First-principles data

SiO₂(101) (α-cristobalite, 4.9 single silanols/nm²), reaction O-SiH2(NHtBu)* + H2O2 → O-SiH(NHtBu)(OH)* + H2O (oxidant's insertion; following O-H* + SiH2(NHtBu)2 → O-SiH2(NHtBu)* + tBuNH2; the grafted Si is bonded to one O of the surface), 1.63 nm² cell by RPBE//r2SCAN+rVV10 (remark: not checked against measurements) → activation barrier (from the adsorbed state) 1.18 eV, transition-state energy (relative to the separated reactants) 0.87 eV, reverse barrier (from the adsorbed products) 5.55 eV